scission of surface-bound CHC(O)O into surface-bound CO2 and CH on Rh(111)
functional: optB88-vdW//rev-vdW-DF2
remark: the same calculation in rev-vdW-DF2 missed its lab check
activation barrier relative to the adsorbed reactant: 0.42 eV

elementary step CCO* + * → C2* + O* on Ru(10-15)
functional: RPBE//rev-vdW-DF2
activation barrier relative to the adsorbed reactant: 1.16 eV

elementary step CH2CHCH2* + * → CH2CCH2* + H* on Mo(321)
functional: r2SCAN+rVV10//rev-vdW-DF2
remark: the same calculation in rev-vdW-DF2 missed its lab check
activation barrier relative to the adsorbed reactant: 0.92 eV